rev-vdW-DF2 gives subsurface interstitial S under the stepped Ru(10-15) surface (1.0 S atoms/nm², most stable site 2.15 to 4.3 Å deep) (remark: this method missed its lab check on pure metals; a host atom moved far off its site; metastable, as a structure with a displaced host atom lies over 1 eV lower) an absorption energy (S taken from gaseous H2S minus H2, negative if exothermic) of 3.55 eV and an energy relative to S on the surface of 6.45 eV.